Calculated properties

At the r2SCAN level, orthorhombic Al12HSi12Ti12 in Amm2, #38 (treated as non-magnetic) shows a ρ of 3.82 g/cc, an energy of cohesion of 4.73 eV/atom and a DOS at the Fermi level of 0.366 per eV per atom.

According to the study of doping limits (r²SCAN+rVV10, against HSE06's band edges), monoclinic AgAlCdS3 in Cm, #8 has an n-type Fermi-level limit below EC of 0.59 eV and a p-type doping limit above the VBM of 0.26 eV.